DFT results

* I3RhTe6 (space group R-3c), Ir replacing Rh, substitution level 1/4: MACE-MPA-0 (machine-learned potential) (remark: doubtful: it includes the strain energy of another functional's geometry) substitutional energy 0.3 eV
* CsCuNaP (space group P21/m), Si replacing P, substitution level 1/8: HSE substitutional energy 2.2 eV